GGA-PBEsol run on Ga2Te5 (I4/m), +2.4% shear strain between [001] and [110] finished: lowest zone-centre optic mode frequency (negative when imaginary) = 60.11 1/cm
r²SCAN run on Pt4Si3Ge (Pm), -1% uniaxial strain along [001] finished: lowest zone-centre optic mode frequency (negative when imaginary) = -26.83 1/cm
GGA-PBEsol run on double perovskite Sr2AlTaO6, +3% biaxial strain in the (110) plane finished: lowest zone-centre optic mode frequency (negative when imaginary) = -56.57 1/cm, ε∞ (isotropic average) = 4.388, n∞ (orientational average) = 2.095
vdW-DF2 run on Hf2SnSSe5 (Cm), +3% uniaxial strain along [010], other dimensions held finished: lowest zone-centre optic mode frequency (negative when imaginary) = 33.65 1/cm